compound  system  method  remark  ¹¹⁵In quadrupolar coupling constant C_Q [MHz]  quadrupole asymmetry parameter η
amorphous InGaZnO4 (cooled at 270 K/ps)  In atom (bonded to 5 O and 1 H; to 6 O without the defect; 2.04 Å from the defect) at an O vacancy holding one H (charge +1; as H on metal; the missing O was bonded to 2 In and 2 Zn; nearest metals Zn at 1.7 Å, Zn at 2.0 Å, In at 2.1 Å, In at 3.0 Å and In at 3.5 Å)  r2SCAN  such values missed their lab check, which had only other elements; a learned potential made the glass  266  0.14